{"formula": "K4ZnSeS2", "sg": "P-1", "case": "temperature: 200", "xc": "hybrid DFT (HSE06)", "phonon thermal conductivity in the direction of highest conductivity at 200 K from HSE06 Boltzmann transport calculations [W/(m K)]": 0.70, "average lattice thermal conductivity without isotope scattering at 200 K from the Boltzmann transport equation using HSE06 [W/(m K)]": 0.56, "four-phonon scattering fraction for heat-carrying phonons at 200 K (BTE, HSE06) [%]": 18.7, "phonon mean-free-path at a normalised accumulated thermal conductivity of 0.5 at 200 K (Peierls–Boltzmann equation, HSE06) [nm]": 4.5, "aa component of the lattice thermal conductivity tensor at 200 K (phonon Boltzmann equation, DFT-HSE06) [W/(m K)]": 0.70, "κ_L along b at 200 K (BTE, HSE06) [W/(m K)]": 0.55}